DFT results

Within r2SCAN ΔSCF on r2SCAN+rVV10 geometries, a surface Ni atom (bonded to 4 Si, and to 2 C of the adsorbate; 0.2 Å above the adsorbate-free surface's top heavy atom) beside intact adsorbed pyridine on clean NiSi(010) slab (Miller indices referred to the Pnma cell with b shortest) (θ = 0.89 nm⁻²) (remark: its lab check passed, but had no case like this; the thin slab distorts; the surface is metastable, as it has a lower form) is found to have a Ni 2p3/2 binding energy shift relative to the substrate peak of -0.53 eV, an initial-state component of the Ni 2p3/2 binding energy shift with respect to the substrate line of -0.56 eV and a core-hole screening contribution to the Ni 2p3/2 BE shift relative to the substrate signal of 0.03 eV.